Computed values

1. SrAg<sub>2</sub>SnS<sub>4</sub> in I222: r2SCAN modulus of rigidity 15 GPa, tensile modulus 41 GPa
2. Pd<sub>2</sub>InAl in P4/mmm: PBEsol modulus of rigidity 47 GPa, tensile modulus 127 GPa
3. ZrMo7 in Im-3m: r2SCAN modulus of rigidity 104 GPa, tensile modulus 273 GPa
4. CaRu<sub>2</sub>As<sub>2</sub> in I4/mmm: r2SCAN+rVV10 modulus of rigidity 62 GPa, tensile modulus 158 GPa
5. CuCrF<sub>6</sub> in R-3: r2SCAN modulus of rigidity 46 GPa, tensile modulus 108 GPa
6. Cs<sub>3</sub>Cu<sub>3</sub>P<sub>2</sub> in R-3m: r2SCAN modulus of rigidity 8 GPa, tensile modulus 22 GPa
7. Cs<sub>4</sub>PaO<sub>5</sub> in I4: r2SCAN modulus of rigidity 11 GPa, tensile modulus 29 GPa
8. Ba<sub>2</sub>Ru<sub>3</sub>O<sub>10</sub> in C2/m: r2SCAN modulus of rigidity 54 GPa, tensile modulus 139 GPa